Computed values

compound	case	theory	remark	result
unmodified copper (111)	ordered monolayer of the phosphonic acid C18H39O3P (R-PO(OH)2 → RPO3* + H2, R = octadecyl), 5.21 molecules per nm², 2 per cell	rev-vdW-DF2	not checked against measurements; includes a rearrangement of the surface	reaction energy per molecule (from the uncoated surface and the gas, negative if favourable) -1.80 eV; reaction energy per area (from the uncoated surface and the gas, negative if favourable) -9.4 eV/nm²
bare monoclinic HfO2(001)	ordered monolayer of the thiol C4H10S (R-SH → RS* + H*, R = butyl, H* on a surface anion), 2.53 molecules per nm², 2 per cell	r2SCAN+rVV10 on rev-vdW-DF2 geometries	not checked against measurements	reaction energy per molecule (from the uncoated surface and the gas, negative if favourable) -2.11 eV
pristine (0001) face of the α polymorph of Al2O3	ordered monolayer of the carboxylic acid C13H23F3O2 (R-COOH → RCOO* + H*, R = 12,12,12-trifluorododecyl, H* on a surface anion), 3.83 molecules per nm², 3 per cell	optB88-vdW on rev-vdW-DF2 geometries	not checked against measurements; includes a rearrangement of the surface; a surface atom has sunk, which raises the work function, and another form may be as low	reaction energy per molecule (from the uncoated surface and the gas, negative if favourable) -3.86 eV
unmodified tungsten (110)	ordered monolayer of the alcohol C18H38O (R-OH → RO* + ½ H2, R = octadecyl), 4.04 molecules per nm², 2 per cell	rev-vdW-DF2	not checked against measurements	reaction energy per molecule (from the uncoated surface and the gas, negative if favourable) -3.01 eV; reaction energy per area (from the uncoated surface and the gas, negative if favourable) -12.2 eV/nm²; work function of the uncoated surface 5.09 eV